DFT results

YAs2P (Pm, no. 6)
functional: PET-OMat-S (machine-learned potential)
bulk modulus: 68 GPa

Hf2GeN4 (I-42d, no. 122)
functional: DFT-PBEsol
bulk modulus: 163 GPa